Computed values

Task: estimate the r²SCAN+rVV10 result for Rb3NaNp3S8 in R-3m.
Answer: Np-site μ_spin magnitude (incl. SOC) 2.76 μB

Task: estimate the r²SCAN+U result for LiCrV(PO4)2(OH)2 in P1.
Answer: electron effective mass along b 0.96 m₀

Task: estimate the r²SCAN+U result for Mo2O2(PO4)(P2O7) in P-1.
Answer: electron DOS effective mass 20 m₀, effective density of states for electrons at room temperature 2.2e+21 cm^-3, energy separation to the next conduction band of the same spin 0.24 eV, energy separation to the opposite-spin conduction band minimum 0.02 eV, hole density-of-states effective mass 12 m₀ and N_v at room temperature 1.1e+21 cm^-3

Q: What does r²SCAN give for Ba2PtF6 in Cmce?
A: The average Bader volume of Ba is 24.3 Å^3, the average Bader volume of Pt is 22.6 Å^3 and the average Bader volume of F is 15.4 Å^3.

Q: What does r²SCAN give for InTaF6 in P1?
A: The volume is 16.3 A^3/atom.

Task: estimate the r²SCAN result for BaInF5 in P21/c.
Answer: m_e* at 7° from [10−1] 0.66 m₀ and electron effective mass perpendicular to that direction 0.61 m₀

Task: estimate the r²SCAN result for Cu6AuSi in P-6m2.
Answer: orbital-resolved DOS at E_F for Cu 3d (eV⁻¹ per Cu atom) 0.10, orbital-resolved DOS at E_F for Au 5d (eV⁻¹ per Au atom) 0.075 and orbital-resolved DOS at E_F for Si 3p (eV⁻¹ per Si atom) 0.46

Q: What does r²SCAN give for Y3PtAg2 in P-3m1?
A: The ρλ product along the least favorable axis is 17.0 ×10⁻¹⁶ Ω m².

Task: estimate the r²SCAN result for HfZr3Ru4 in Pmmm.
Answer: reflectivity at 450 nm 48 %, reflectivity at 550 nm 50 %, reflectivity at 633 nm 53 % and reflectivity at 650 nm 54 %

Q: What does r²SCAN+U give for Cd(VO)2(PO4)2 in Fdd2?
A: The magnetic moment is 0.13 Bohr magnetons per atom.

Task: estimate the HSE result for RbAcAu2Sb2 in P-3m1.
Answer: calculated fundamental gap including spin–orbit effects 0.00 eV

Q: What does r²SCAN give for Gd6Zn23 in Fm-3m?
A: The logarithmic volume derivative of the magnetic moment is 0.03 and the bulk modulus −V(∂P/∂V) is 80.8 GPa.

Task: estimate the r²SCAN+rVV10 result for CsRbKSb in P-3m1.
Answer: n(Sb 5s) per atom summed over filled states 1.8, VBM-referenced center of mass of the occupied Sb 5s partial DOS -7.20 eV, n(Sb 5p) per atom summed over filled states 4.8 and VBM-referenced center of mass of the occupied Sb 5p partial DOS -0.35 eV

Task: estimate the r²SCAN result for Tb2PtAl6Si4 in R-3m.
Answer: imaginary dielectric function ε_2 (interband only) at 3 eV 17 and imaginary dielectric function ε_2 (interband only) at 5 eV 12

Q: What does r²SCAN+rVV10 give for Sb17S27 in P1?
A: The distance between the nearest antimony and sulfur atoms is 2.34 Å.

Q: What does r²SCAN+rVV10 give for C6H12Cl4N2O2Sn in P-1?
A: The n(Cl 3p) per atom summed over filled states is 5.4 and the VBM-referenced center of mass of the occupied Cl 3p partial DOS is -1.35 eV.

Q: What does r²SCAN+rVV10 give for LiCa2NpSe4 in P2/m?
A: The saturation magnetisation μ_0M_s is 0.23 T.

Task: estimate the r²SCAN+rVV10 result for ScZrSb2 in R-3m (remark: metallic, and in good metals electrons carry most of the heat).
Answer: B/G 1.91, longitudinal speed of sound 4.78 km s⁻¹, v_t 2.65 km s⁻¹, average speed of sound 2.95 km s⁻¹, Debye temperature (Θ_D) 302 K and lower limit of lattice thermal conductivity 0.66 W m-1 K-1

Q: What does r²SCAN give for ScRuB4 in Cmmm?
A: The n(Sc 3d) per atom summed over filled states is 1.7, the occupied Sc 3d band center relative to the Fermi level is -3.45 eV, the n(Ru 4d) per atom summed over filled states is 7.0, the occupied Ru 4d band center relative to the Fermi level is -3.52 eV, the n(B 2p) per atom summed over filled states is 2.5 and the occupied B 2p band center relative to the Fermi level is -5.03 eV.

Task: estimate the r²SCAN result for NbNiCuZn in F-43m.
Answer: ⟨q_Bader⟩(Nb) 1.13 e, ⟨q_Bader⟩(Ni) -0.69 e, ⟨q_Bader⟩(Cu) -0.45 e and ⟨q_Bader⟩(Zn) 0.01 e

Task: estimate the r²SCAN+rVV10 result for Rb3BrCl2 in Immm.
Answer: absolute value of eQV_zz/h at the chlorine nucleus 0.423 MHz and frequency of the uppermost Cl NQR line 0.242 MHz

Q: What does r²SCAN give for Rb2TiSi6O15 in Cc?
A: The shear modulus μ is 40.2 GPa, the E is 91.0 GPa, the Poisson ratio is 0.13, the density is 3.04 g/cm3, the bulk modulus −V(∂P/∂V) is 40.0 GPa and the universal anisotropic index is 0.41.

Task: estimate the r²SCAN result for zinc orthotellurate in R3.
Answer: ΔE_f -1.44 eV/atom

Q: What does r²SCAN+rVV10 give for KYGeS4 in P21?
A: The n(S 3p) per atom summed over filled states is 4.7 and the VBM-referenced center of mass of the occupied S 3p partial DOS is -1.81 eV.